First-principles data

We ran DFT-PBE on CuH2AsO4 (Pna21) (-1.5% uniaxial strain along [010]) and found that its lattice constant a is 7.185 Å, its lattice constant c is 7.121 Å, its density is 3.291 g/cm³, its mean distance to the nearest neighbour is 1.377 Å, its shortest distance from O to its first shell of neighbours is 1.004 Å and its longest distance from O to its first shell of neighbours is 1.714 Å.

When a sheet of Bi3SbTe6 is calculated with LAK (remark: doubtful), the electron affinity is 4.03 eV.

We ran MACE-MPA-0 (machine-learned potential) on ReRu$_{4}$Ir$_{3}$ (P3m1, no. 156) (-3% biaxial strain in the (11-20) plane) and found that its volume is 13.7 Å³/atom.

We ran LDA (VWN) on MnPt$_{3}$ (Pm-3m, no. 221) (on the lattice of MnNi3) and found that its calculated band gap is 0.00 eV.

We ran DFT-PBE on Gd$_{2}$MnAlO$_{6}$ (R-3, no. 148) (at 4 GPa) and found that its lattice constant a is 5.419 Å, its lattice constant c is 12.86 Å, its density is 7.498 g/cm³, its mean distance to the nearest neighbour is 1.984 Å, its shortest distance from Al to its first shell of neighbours is 1.899 Å and its longest distance from Al to its first shell of neighbours is 1.899 Å.

We ran DFT-PBEsol on InGaSeTe (Fmmm) (+1.5% uniaxial strain along [010], other dimensions held) and found that its mean distance to the nearest neighbour is 2.700 Å, its shortest distance from Ga to its first shell of neighbours is 2.448 Å and its longest distance from Ga to its first shell of neighbours is 2.648 Å.

When Cd$_{2}$VAsO$_{7}$ (C2/m, no. 12) (C2/m order with 100% unlike pairs) is calculated with PBE0 (remark: doubtful: it includes the strain energy of another functional's geometry), the energy relative to the Cm order is -1.578 meV/atom.

We ran DFT-PBEsol on hexagonal Pd$_{2}$Ge (+3% biaxial strain in the (0001) plane) and found that its density of states within about 0.2 eV of the Fermi level is 0.243 states/eV per atom, its energy relative to the unstrained cell is 5.714 meV/atom and its mean in-plane stress, positive in tension is 2.256 GPa.

When SiSBr2 (C2/m) is calculated with vdW-DF, the energy of formation is -0.30 eV/atom.

We ran rev-vdW-DF2 on BiBr3 (P6322) (-3% biaxial strain in the (0001) plane) and found that its calculated smallest direct gap is 2.144 eV.

When GaAlN$_{2}$ (P3m1, no. 156) (+2.25% biaxial strain in the (0001) plane) is calculated with DFT-PBE (remark: without LO-TO splitting), the top optical phonon is 669 cm-1.

We ran DFT (LDA) on YSc2As3 (P4/mmm) and found that its density of states within about 0.4 eV of the Fermi level is 0.143 states/eV per atom.